DFT-PBEsol predicts that RhSn [P213, no. 198] (-1% uniaxial strain along [110]) (remark: doubtful) has a density of electronic states g(E) within roughly 0.2 eV on either side of the Fermi level of 0.246 states/eV per atom.
DFT-PBE predicts that PtPdGe2 [Pmn21, no. 31] (+2% uniaxial strain along [100], other dimensions held) has a density of electronic states g(E) within roughly 0.2 eV on either side of the Fermi level of 0.299 states/eV per atom, a strain energy per atom of 3.637 meV per atom and a stress along the uniaxial loading direction (positive for tension) of 3.279 GPa.
revPBE gives NbAs [Fm-3m] a density of electronic states g(E) within roughly 0.2 eV on either side of the Fermi level of 0.929 states/eV per atom and an average vF of 5.203 10⁵ m/s.
DFT (LDA) gives breithauptite (NiSb) [P63/mmc] a density of electronic states g(E) within roughly 0.2 eV on either side of the Fermi level of 0.477 states/eV per atom and an average vF of 6.335 10⁵ m/s.
vdW-DF-cx predicts that W4Mo3 [Fmmm, no. 69] has a density of electronic states g(E) within roughly 0.2 eV on either side of the Fermi level of 0.535 states/eV per atom.
optB88-vdW gives C54-TiSi2 (-1.5% uniaxial strain along [100]) a density of electronic states g(E) within roughly 0.2 eV on either side of the Fermi level of 0.383 states/eV per atom, a strain energy per atom of 2.655 meV per atom and a stress along the uniaxial loading direction (positive for tension) of -3.931 GPa.
rev-vdW-DF2 predicts that Hg5SeTe4 [I4/mmm] has a density of electronic states g(E) within roughly 0.2 eV on either side of the Fermi level of 0.591 states/eV per atom, a GH of 19.04 GPa, an E_VRH of 50.63 GPa, a c11 of 77.27 GPa, a c12 of 46.44 GPa and a c13 of 30.44 GPa.
revPBE gives TiNb2MoN4 [P3m1, no. 156] (-1% biaxial strain in the (11-20) plane) a density of electronic states g(E) within roughly 0.2 eV on either side of the Fermi level of 0.406 states/eV per atom.